{"compound": "LaRhGeO", "space_group": "P4/nmm", "system": "(100) surface, 4.1 Å film", "method": "GGA-PBEsol", "remark": "doubtful: the k-points may have missed a band edge, or a crossing of bands", "electron affinity [eV]": 4.25}